First-principles data

rev-vdW-DF2//r2SCAN+rVV10 predicts that the reaction O-H* + Sb(NMe2)3 → O-Sb(NMe2)2* + HNMe2 (first ligand exchange) on hydroxylated α-Al₂O₃(0001) with 15.3 bridging OH/nm² (1.37 nm² slab cell) (remark: r2SCAN+rVV10 missed its lab check on barriers; includes a rearrangement after desorption) has an energetic span δE, max(E_j − E_i) with state j after state i, desorption included of 0.63 eV. r2SCAN gives InP (F-43m) at a substitutional C doping level of 3.1×10²⁰ cm⁻³ (In-site dopant fraction x = 1.56%) (dopants neutral and periodically arranged, cell fixed at undoped r2SCAN+rVV10, Wyckoff site symmetry 3m, no SOC) (remark: not checked against measurements; another form is close in energy, and other methods may prefer it) a doping-induced valence band edge shift (aligned at the host cores) of -0.013 eV, a fraction of spectral weight preserved at the valence band edge of 78 %, a percentage contribution of carbon to the valence band maximum (VBM) of 1.0 %, a VBM spin splitting (minority − majority) of 0.027 eV, an energy shift of the bottom of the conduction band on doping, with the cores of the host atoms lined up of -0.195 eV and a conduction-band-edge spectral weight after doping of 61 %. r2SCAN on HSE06 geometries gives Al on Mg's site next to a vacancy of Mg in MgO in Fm-3m (charge 0, spin 1/2, about Cs symmetry, nucleus: Mg with 6 O at 2.00 to 2.22 Å, 2.22 Å from the atom with the most spin) (remark: HSE06, which gave the structure, may spread the hole too far; its structure isn't quite that of the measured centre; the isotropic part lacks core polarization) a ²⁵Mg isotropic hyperfine coupling constant of 4.24 MHz and an axial component b of the ²⁵Mg hyperfine tensor (A_∥ = A_iso + 2b) of -0.63 MHz. binary-encounter-Bethe (BEB) theory on G0W0 levels//ωB97X-D3(BJ) gives gaseous RuF4 (name: ruthenium tetrafluoride) (remark: not checked against measurements) an electron-impact TICS at 200 eV of 8.56 Å², an electron-impact TICS at 500 eV of 5.69 Å² and an electron-impact TICS at 1000 eV of 3.63 Å². r2SCAN+rVV10//rev-vdW-DF2 gives the elementary step *SiICH₃ → *SiCH₃ + *I on the Si/Ti-terminated (131) facet of TiSi₂ (C54 structure, a < b < c) (remark: not checked against measurements) an energy of reaction with all species adsorbed separately of -1.07 eV. PBEsol ΔSCF on r2SCAN+rVV10 geometries predicts that a Zn atom (in HOZn; bonded to O, and to 2 O of the surface) of the adsorbed product of the step O-ZnEt* + H2O → O-Zn(OH)* + C2H6 (earlier: ZnEt2 binds at O-H and loses Et as C2H6) on hydroxylated bixbyite In₂O₃(111) surface with 3.4 bridging OH groups per nm² (adsorbate coverage of 0.56 per nm²) (remark: not checked against measurements; the product may have lower forms) has a ΔBE of Zn 2p3/2 vs. 2-fold C-coordinated Zn in gas-phase Zn(C2H5)2 of -1.72 eV. r2SCAN predicts that a complex of a sodium dopant on a calcium site and a sodium dopant on a calcium site in CaF₂ in Fm3̄m (most favourable atomic arrangement for each defect charge) (remark: not checked against measurements) has a relaxation volume in charge state -1 with the Fermi level at the valence band maximum of 3.4 Å³ and a relaxation volume of the defect with charge -1, electron chemical potential at the CBM of -7.4 Å³. HSE06 (partly with r2SCAN force constants) + T-matrix and Boltzmann transport gives a substitutional bromine impurity in diamond cubic Si in Fd3̄m (charge state +2, 1 unpaired electron, free-carrier scattering neglected, defect concentration 1 × 10²⁰ cm⁻³) (remark: the same calculation in r2SCAN missed its lab check on dopants that give free carriers; leaves out scattering by the defect's spin or reorientation; from a small supercell, whose images affect the defect strongly; rough, as an atom is too loosely held to be harmonic) a mean inverse phonon lifetime at 1 THz from defect-induced force-constant changes alone of 0.79 ns⁻¹, a mean inverse phonon lifetime at 1.5 THz from defect-induced force-constant changes alone of 5.3 ns⁻¹, a mean inverse phonon lifetime at 2 THz from defect-induced force-constant changes alone of 33 ns⁻¹, a mean inverse phonon lifetime at 3 THz from defect-induced force-constant changes alone of 99 ns⁻¹, a mean inverse phonon lifetime at 4 THz from defect-induced force-constant changes alone of 140 ns⁻¹ and a mean inverse phonon lifetime at 6 THz from defect-induced force-constant changes alone of 87 ns⁻¹. r2SCAN gives V_SiH_4 near the interface of amorphous SiO₂ on amorphous InGaZnO₄ (within non-crystalline SiO₂, 1.8 Å from interface no. 1) (remark: one site in one model; the same calculation in HSE06 missed its lab check) a Fermi level above the amorphous InGaZnO₄ VBM at which charge states +1 and 0 have equal formation energy of 0.15 eV. rev-vdW-DF2 on r2SCAN+rVV10 geometries predicts that the reaction Si-N + CH3OH → Si-OCH3 + H-N of one molecule with one Si-N bond in amorphous Si2N2O (at one 1.73 Å bond picked for a low transition state, with the attacked Si bonded to 1 O and 3 N, and the leaving N to 3 Si at angles of 93° and 156° to the bond) (remark: barely checked against measurements; a learned potential made the glass; probably about 0.2 eV too low, to judge by coupled cluster on molecules; the attacked bond doesn't fully break; a higher saddle may lie on the way) has a TS energy (relative to the isolated molecule and bare glass) of 1.10 eV. HSE06 at r2SCAN's lattice gives a nitrogen-on-gallium antisite defect in wurtzite GaN (charge +3, Cs symmetry, local vibrational mode: the highest of 6, mainly a stretch of N-N) a harmonic frequency ω of 1241 cm⁻¹. B3LYP-D4/C-PCM predicts that the third transition state of the wet etch of Si by aqueous OH⁻, for cleavage of the Si-Si bond of the cluster Si(SiH₃)₂(OH)-SiH₃ (6 further explicit waters, etchant at 1 mol/L, associative path; at this point: H transfer) has a length of the Si–Si bond to the leaving group of 3.986 Å and an imaginary-mode frequency ν_i (magnitude) of 1033 cm⁻¹. r2SCAN+rVV10 predicts that a single Bi adatom on monolayer 1T-ZrS2 (remark: this method missed its lab check on metal adatoms) has an adsorption energy relative to the free atom (negative = bound) of -0.631 eV. PBEsol + non-self-consistent spin-orbit coupling on rescaled r2SCAN geometries predicts that a free-standing 3.15 nm thick (100) film of PtAl2 in Fm-3m (21 atomic layers, both faces Al-terminated, 300 K, current along [001]) (remark: not checked against measurements) has a width-normalised ballistic conductance for a chemical potential shift of -0.2 eV of 30.6 G₀/nm, a width-normalised ballistic conductance for a chemical potential shift of -0.1 eV of 28.8 G₀/nm, a width-normalised ballistic conductance for a chemical potential shift of +0.1 eV of 27.6 G₀/nm and a width-normalised ballistic conductance for a chemical potential shift of +0.2 eV of 28.6 G₀/nm. PBEsol predicts that a 5-atom Sn cluster on the bare GaAs(110) surface (lowest-energy structure found, unreacted with the surface) (remark: the same calculation in r2SCAN+rVV10 missed its lab check; the program warned about an electronic state; the flat form isn't level) has a per-atom atomisation energy of the adsorbed cluster into gas-phase atoms, leaving the clean slab of 3.29 eV. B2GP-PLYP-D3(BJ)//ωB97X-D3(BJ) gives the gas-phase dissociation Cr(CO)4(NCMe) → Cr(CO)3(NCMe) + CO (NCMe: acetonitrile) (remark: not checked against measurements) a bond dissociation energy (BDE) at 0 K of 1.68 eV. HSE06 ΔSCF on r2SCAN+rVV10 geometries gives a Cl atom (in Cl3H5HfN3Ti; bonded to Ti; one of 2 alike) of the adsorbed product of the step Hf-N-H* + TiCl4 → Hf-N-TiCl3* + HCl (earlier: HfCl4 binds at N-H and loses Cl as HCl, then NH3 replaces the grafted group's Cl with NH2, releasing HCl (three times)) on (0001) surface of β-Si₃N₄ with NH₂ and NH coverages of 6.0 and 6.0 nm⁻² (adsorbate coverage of 0.67 per nm²) (remark: not checked against measurements; the product may have lower forms) a Cl 2p3/2 binding energy shift relative to Cl bonded to Ti in gas-phase TiCl₄ of -4.34 eV. r2SCAN+rVV10 predicts that a vacuum-separated HfO₂ (111) slab containing 6 cation planes and constructed from the non-centrosymmetric orthorhombic structure (space group Pca2_1) (P_s ∥ c, OH⁻-covered positive face and H⁺-covered negative face (1 each), 2 La on Hf and 1 V_O per 45 Å² cell, dopants in the surface cation layer under the OH⁻) (remark: not checked against measurements; sensitive to the arrangement of H; the k-mesh can miss a band edge) has an IE (positive polar face) of 5.49 eV, an IP (P⁻ surface) of 6.30 eV, an EA of the positively polarized surface of 1.08 eV, an electron affinity E_vac − E_C on the side with negative bound polarization charge of 1.89 eV and a theoretical band-gap energy (counting any surface states) of 4.41 eV. HSE06 at r2SCAN's lattice gives a fluorine dopant on a tellurium site in zincblende CdTe (charge +1, C2v symmetry, local vibrational mode: the highest of 2, an asymmetric Cd-F-Cd stretch) a harmonic frequency calculated in the 64-atom host supercell with one k-point of 323 cm⁻¹. PBEsol gives the band of the skeletal bend at C bonded to Co, Ir and O (mixed with the skeletal bend at Co bonded to six C and three Ir; skeletal bend at Ir bonded to C, Co and 9 Ir; the 2nd highest in wavenumber of 3 such; one mode per cell) at the reacting site after the step CoCp(CO)2 → Co(C5H5)(CO)* + CO* on bare Ir(111) (1.0 nm² cell) (remark: not checked against measurements; the product may have lower forms) an I_IR per cell (E ⊥ surface) of 0.3 km/mol. rev-vdW-DF2 gives OH dissociation (OH* → H* + O*) on Al/Rh-terminated RhAl(110) carrying 8.9 preadsorbed O per square nanometre (simulation cell of 1.01 nm² in the surface plane) (remark: this method missed its lab check on clean surfaces' barriers; the surface itself rearranges; the barrier may be too high, as the path starts above the reactants' lowest state; the layer rearranges into a higher form than its reference, and a lower one may exist; may include a further rebuilding of the surface) a forward activation barrier from the adsorbed reactant of 1.60 eV. HISS + transition-state theory with r2SCAN prefactors predicts that oxygen vacancy in amorphous indium–gallium–zinc oxide (In:Ga:Zn atomic ratio 4:1:1) (remark: a learned potential made the glass; not checked against measurements) has a SD over samples of the activation energy for defect diffusion (charge +2, 100–400 °C) of 0.20 eV. DD-PBE0 on HSE06 geometries gives a complex of an indium dopant on a tin site and an indium dopant on a tin site in tetragonal rutile SnO₂ (charge -1, spin 1/2, about Cs symmetry, nucleus: Sn with 6 O at 2.05 to 2.08 Å, 4.76 Å from the atom with the most spin, mean of 2 alike) a spin density integrated over the atom's Voronoi cell of 0.000 electrons. HSE06 on r2SCAN+rVV10 geometries gives Sc-substituted polar orthorhombic ZrO₂ with Sc on 12.5% of cation sites and 3.12% of the O sites vacant to compensate it (in-plane lattice fixed to the polar phase's (111) plane at 0% biaxial strain, most stable orientation of this phase, one Zr₂₈Sc₄O₆₂ special quasirandom structure) (remark: not checked against measurements; the polar phase is strongly distorted; the best-oriented polar phase is strongly distorted) a total energy difference with respect to the Pca2_1 ferroelectric film of 0.0 meV per formula unit.